Computed values

amorphous Co59Fe31B10 by r²SCAN (remark: a learned potential made the glass; this method failed its lab check) → κ_lat at T = 300 K 0.98 W/m-K
amorphous cobalt-zirconium-boron (59 at.% Co, 11 at.% Zr and 30 at.% B) by r²SCAN (remark: a learned potential made the glass; this method failed its lab check) → κ_lat at T = 300 K 0.75 W/m-K
amorphous Fe72B20Co8 by r²SCAN (remark: a learned potential made the glass; this method failed its lab check) → κ_lat at T = 300 K 0.95 W/m-K
amorphous Fe51Co35Ta14 by r²SCAN (remark: a learned potential made the glass; some cells are partly ordered; this method failed its lab check) → κ_lat at T = 300 K 0.71 W/m-K